Calculated properties

compound	system	functional	remark	result
clean (110) surface of InAs	reaction H2Se(g) → SeH* + H* (dissociative adsorption; SeH goes to the In atom and H to the As atom) at two bonded surface atoms (bare In and bare As), slab model with a 1.57 nm² lateral cell	rev-vdW-DF2//r2SCAN+rVV10	r2SCAN+rVV10 missed its lab check on barriers	activation barrier (from the adsorbed state) 0.76 eV; transition-state energy (relative to the separated reactants) 0.03 eV; reverse barrier 0.94 eV
amorphous SiO2 with 4.1 F per nm²	etch step (*O)2SiF2 + COF2(g) → (*O)SiF3 + *OCOF (COF2 breaking the Si-O back bond; once the site has reacted with 1 HF), at the Si that starts bonded to F at 1.56, F at 1.57, O at 1.60 and O at 1.60 Å, whose 1.60 Å bond breaks, 1.45 nm² cell	HSE06-D3(BJ)//r2SCAN+rVV10 with a CCSD(T) cluster correction	r2SCAN+rVV10 missed its lab check on barriers; one patch of a glass that a learned potential made; one site of one small amorphous model; the surface is metastable, as it has a lower form	activation barrier (from the adsorbed state) 2.20 eV; transition-state energy (relative to the separated reactants) 1.84 eV; reverse barrier 2.40 eV; overall barrier (largest rise from any state to a later one) 2.20 eV
otherwise bare InP(111)A-(2 × 2) surface	reaction C(CH3)3* → H* + CH2C(CH3)2(g) (β-hydride elimination; the group's β H atom goes to the In atom that bore the alkyl) at two bonded surface atoms (In-C(CH3)3 and bare P), slab model with a 1.80 nm² lateral cell	rev-vdW-DF2//r2SCAN+rVV10	not checked against measurements; the saddle covers only part of the step	activation barrier (largest rise from a minimum to a saddle) 1.28 eV
Ge(100)-(2×1), with one H on each dimer atom	reaction Ge-H* + ZrCp(NMe2)3 → Ge-Zr(C5H5)(NMe2)2* + HNMe2 (ligand exchange on a hydrogen-ended surface), 1.28 nm² cell	RPBE//r2SCAN+rVV10	not checked against measurements; a lower path may exist	activation barrier (from the adsorbed state) 0.32 eV; transition-state energy (relative to the separated reactants) 0.95 eV; reverse barrier (from the adsorbed products) 0.17 eV; overall barrier (largest rise from any state to a later one, desorption included) 0.95 eV
bare a-HfO2	etch step *HfF + HF(g) → *HfF-F + H (on 1 O), where F is shared with Hf (HF splitting its H-F bond; once the site has reacted with 1 HF), periodic surface cell, 1.19 nm² in area	rev-vdW-DF2//r2SCAN+rVV10	not checked against measurements; one patch of a glass that a learned potential made	activation barrier (from the adsorbed state) 0.40 eV; transition-state energy (relative to the separated reactants) -0.09 eV; reverse barrier 0.22 eV
Si36O75H6 model of amorphous SiO2 with a 1:6 OH-to-Si ratio	reaction Si-O + CH3OH → Si-OCH3 + H-O of one molecule with one Si-O bond, avg. over 3 typical bond sites	PBE0-D3(BJ) on r2SCAN+rVV10 geometries	barely checked against measurements; the glass is a bond-switching model; probably about 0.2 eV too low, to judge by coupled cluster on molecules; at some sites a higher saddle may lie on the way	activation barrier (from the molecule's lowest state beside the bond) 1.94 eV
(110)-oriented GaSb with a clean surface	etch step (*Cl)(*SbH)GaCl2 → the surface without it + GaCl3(g) (GaCl3 leaving; once the site has reacted with 3 HCl), periodic surface cell, 1.58 nm² in area	HSE06-D3(BJ)//r2SCAN+rVV10	not checked against measurements; no saddle was found	activation barrier 1.66 eV
OH-covered wurtzite ZnO(0001) with 5.6 bridging OH groups per nm²	reaction O-Sn(NMe2)3* + H2O → O-Sn(NMe2)2(OH)* + HNMe2 (co-reactant's ligand exchange; following O-H* + Sn(NMe2)4 → O-Sn(NMe2)3* + HNMe2; the grafted Sn is bonded to one O and one OH of the surface), slab model with a 1.08 nm² lateral cell	r2SCAN+rVV10	this method missed its lab check on barriers; a higher saddle may lie on the way; the barrier may be largely the molecule's release from another site; the polar slab has an unscreened field	activation barrier (from the adsorbed state) 1.21 eV; transition-state energy (relative to the separated reactants) -0.08 eV; reverse barrier (from the adsorbed products) 1.18 eV